DFT results

A substitutional N impurity at the O site in HfZrO4 (HZO) (#7) (polar orthorhombic phase, Hf and Zr in alternate (001) planes, charge 0, spin 1/2, on the O site with 2 Hf and 1 Zr at a mean 2.11 Å, about C1 symmetry, nucleus: Hf with 6 O at 2.04 to 2.24 Å and 1 N at 2.18 Å, 2.18 Å from the atom with the most spin) was studied in DD-PBE0 on HSE06 geometries (remark: this charge is never the stable one), where its spin density integrated over the atom's Voronoi cell equals -0.005 electrons.

Within PBEsol on HSE06 geometries, interstitial Fe in zinc-blende SiGe (F-43m) (an ordered alloy, charge +1, spin 3/2, about C3v symmetry, nucleus: Si with 4 Ge at 2.40 Å, 4.65 Å from the atom with the most spin, mean of 3 alike) is found to have a spin density integrated over the atom's Voronoi cell of 0.009 electrons.

Within r2SCAN on HSE06 geometries, a substitutional Mg impurity at the Sn site in rutile tin dioxide (#136) (charge 0, spin 1, about C2v symmetry, nucleus: Sn with 6 O at 2.05 to 2.08 Å, 4.82 Å from the atom with the most spin, mean of 4 alike) is found to have a spin density integrated over the atom's Voronoi cell of 0.000 electrons.

A substitutional Cu impurity at the Si site in 4H-silicon carbide (4H polytype, charge -2, spin 1/2, on the hexagonal site of Si, about Cs symmetry, nucleus: Si with 4 C at 1.82 to 1.90 Å, 3.08 Å from the atom with the most spin, mean of 4 alike) was studied in hybrid DFT (HSE06), where its spin density integrated over the atom's Voronoi cell equals 0.002 electrons, its PAW-sphere s spin population of the atom equals -0.001 electrons, its Np↑ − Np↓ in the atom's PAW sphere equals -0.002 electrons and its d contribution to the site's PAW-sphere spin magnetisation equals 0.003 electrons.

Substitutional O in cubic diamond (carbon) (charge -1, spin 1/2, about Cs symmetry, nucleus: C with 4 C at 1.53 to 1.55 Å, 2.32 Å from the atom with the most spin, mean of 2 alike) was studied in r2SCAN on HSE06 geometries, where its spin density integrated over the atom's Voronoi cell equals 0.033 electrons.

Within PBEsol on HSE06 geometries, interstitial Au in β-silicon nitride (charge -2, spin 1/2, about Cs symmetry, nucleus: Si with 4 N at 1.78 to 1.89 Å and 1 Si at 2.47 Å, with the most spin, mean of 2 alike) (remark: this charge is never the stable one) is found to have a spin density integrated over the atom's Voronoi cell of 0.212 electrons.

Within PBEsol on HSE06 geometries, substitutional Cu in silicon-I (charge 0, spin 1/2, about Cs symmetry, nucleus: Si with 4 Si at 2.35 to 2.36 Å, 3.86 Å from the atom with the most spin, mean of 2 alike) (remark: not the lowest state that a search found; not HSE06's ground state; a mean over unlike nuclei or directions; may be spin-contaminated; sensitive to the k-mesh) is found to have a spin density integrated over the atom's Voronoi cell of 0.026 electrons.

Within hybrid DFT (HSE06), a vacancy of Ge in diamond-cubic Ge (Fd-3m) (at the measured lattice, charge -3, spin 1/2, about C1 symmetry, nucleus: Ge with 4 Ge at 2.46 to 2.52 Å, 5.63 Å from the atom with the most spin) (remark: probably depends on the cell's size; sensitive to the k-mesh) is found to have a spin density integrated over the atom's Voronoi cell of 0.016 electrons, a PAW-sphere s spin population of the atom of 0.002 electrons and a Np↑ − Np↓ in the atom's PAW sphere of 0.009 electrons.

Within DD-PBE0 on HSE06 geometries, P on Si's site in Si2N2O (Cmc21) (charge -2, spin 1/2, about C1 symmetry, nucleus: Si with 1 O at 1.62 Å and 3 N at 1.72 to 1.74 Å, 2.74 Å from the atom with the most spin) (remark: this charge is never the stable one) is found to have a spin density integrated over the atom's Voronoi cell of 0.006 electrons.

Within hybrid DFT (HSE06), a Hf-site vacancy in hafnon (hafnium silicate) (charge -1, spin 1/2, about C1 symmetry, nucleus: Si with 4 O at 1.58 to 1.66 Å, 3.24 Å from the atom with the most spin) (remark: this charge is never the stable one) is found to have a spin density integrated over the atom's Voronoi cell of -0.001 electrons.

Within DD-PBE0 on HSE06 geometries, the In self-interstitial in ZB indium phosphide (charge +2, spin 1/2, about Td symmetry, nucleus: P with 4 In at 2.52 to 2.57 Å, 4.96 Å from the atom with the most spin, mean of 12 alike) is found to have a spin density integrated over the atom's Voronoi cell of 0.003 electrons.

Within DD-PBE0 on HSE06 geometries, Re on Si's site in α-quartz SiO2 (P3221) (charge -1, spin 2, about C2 symmetry, nucleus: Si with 4 O at 1.57 to 1.63 Å, 3.31 Å from the atom with the most spin, mean of 2 alike) (remark: the ground state is unsure) is found to have a spin density integrated over the atom's Voronoi cell of 0.012 electrons.

Within r2SCAN on HSE06 geometries, the Hf self-interstitial in baddeleyite-type hafnium oxide (charge -1, spin 1/2, about C1 symmetry, nucleus: Hf with 7 O at 2.08 to 2.32 Å and 1 Hf at 2.61 Å, 2.61 Å from the atom with the most spin) is found to have a spin density integrated over the atom's Voronoi cell of 0.112 electrons.

A vacancy of O in ZrSiO4 (I41/amd) (charge -1, spin 1/2, about Cs symmetry, nucleus: O with 1 Si at 1.61 Å and 2 Zr at 2.20 to 2.21 Å, 2.21 Å from the atom with the most spin, mean of 2 alike) was studied in r2SCAN on HSE06 geometries, where its spin density integrated over the atom's Voronoi cell equals 0.037 electrons.